DFT (PBE) predicts that the (11-20) surface of MoRu in P-6m2 (8.2 Å film) has an average DOS within approximately ±0.2 eV of the Fermi level of 0.949 states/eV per atom. WC gives the (100) face of orthorhombic ordered Ta0.5Nb0.5N in #44 (5.9 Å film) an average DOS within approximately ±0.2 eV of the Fermi level of 0.615 states/eV per atom. r2SCAN meta-GGA gives the (10-10) surface of Ti3Nb3Bi2 in R32 (8.7 Å film) an average DOS within approximately ±0.2 eV of the Fermi level of 0.957 states/eV per atom. revPBE predicts that the (10-10) surface of NiAs-type CrTe in P63/mmc (7.0 Å film) has an average DOS within approximately ±0.2 eV of the Fermi level of 0.383 states/eV per atom, a spin polarization near the Fermi level of 27.12 % and a maximum site-projected spin moment of 4.044 Bohr magnetons. DFT (PBEsol) gives the (010) face of orthorhombic W3TaSi8 in #65 (7.9 Å film) an average DOS within approximately ±0.2 eV of the Fermi level of 0.614 states/eV per atom. DFT (PBE) gives a slab model of the (11-20) surface of TaN (about 10 Å thick) an average DOS within approximately ±0.2 eV of the Fermi level of 0.432 states/eV per atom. r2SCAN meta-GGA gives the (010) face of orthorhombic NiCoGe2 in #26 (5.9 Å film) an average DOS within approximately ±0.2 eV of the Fermi level of 0.387 states/eV per atom. BLYP predicts that the (100) surface of Ti2SiGe in Pmn21 (5.5 Å film) has an average DOS within approximately ±0.2 eV of the Fermi level of 0.524 states/eV per atom.